Computed values

mBEEF gives the neutral scandium vacancy (site 1 of 3) in Sc5GaN6 (space group C2/m, No. 12) (supercell size: 36 atoms) (remark: doubtful: the moment doesn't fit the electron count, so bands are partly filled on this k-mesh) a total spin magnetic moment of the cell of 1.349 μ_B and a maximum site-projected spin moment of 0.223 μ_B. DFT-LDA predicts that a substitutional lead impurity at the aluminum site in langasite-type Ca3Al3Si2NbO14 (site fraction 1/6) has a total spin magnetic moment of the cell of 0.995 μ_B and a maximum site-projected spin moment of 0.251 μ_B. AM05 predicts that Hg substituting for B in Mg3BN3 (space group P4/mmm) (1 in 8) (remark: doubtful) has a total spin magnetic moment of the cell of 0.000 μ_B and a maximum site-projected spin moment of 0.000 μ_B. optB88-vdW predicts that a substitutional hafnium impurity at the vanadium site in VNbO4 (space group Pmma, No. 51) (site fraction 1/4) has a total spin magnetic moment of the cell of 6.925 μ_B and a maximum site-projected spin moment of 1.658 μ_B.